| Crystal | Case | Method | Remark | lg θ_eq for molecular adsorption at 250 °C, with no reactions considered |
|---|---|---|---|---|
| amorphous SiO2 with 4.1 F per nm² | (cyclopentadienyl)tris(dimethylamido)hafnium adsorbed, 1.45 nm² cell, gas at 10 Pa | transition-state theory on r²SCAN+rVV10 | not checked against measurements; one patch of a glass that a learned potential made; the slab has a lower form | -11.1 |
| bare W(110) | H2 adsorbed on a full inhibitor layer of hexafluoroacetylacetone (enol) (bound by Hhfac → C5HO2F6* + ½ H2; 2.0 per nm²), 1.48 nm² cell, gas at 10 Pa | transition-state theory on r²SCAN+rVV10 | this method missed its lab check on layers' densities and losses; the adsorbed molecule has a nearly broken bond | -4.1 |
| β-Si3N4(0001) with 6.0 OH/nm² and 6.0 NH/nm² | (1-ethyl-1,4-cyclohexadiene)(ethylbenzene)ruthenium adsorbed, in-plane cell area 1.50 nm², pressure of the gas 10 Pa | transition-state theory on rev-vdW-DF2//r²SCAN+rVV10 | not checked against measurements; the slab has a lower form | -8.2 |